When LiCoMn3O8 (P213) is calculated with r2SCAN+U, the atomic volume is 10 Å^3/atom.
We ran r2SCAN+rVV10 on BaFeTe3 (Aea2) and found that its atomic volume is 33 Å^3/atom.
When Cu5FeSc2Ga3AlO13 (P3m1) is calculated with r2SCAN+U, the atomic volume is 11 Å^3/atom.
When Ba3Nb2Mo2O12 (I-42d) is calculated with GGA-PBEsol, the atomic volume is 13 Å^3/atom.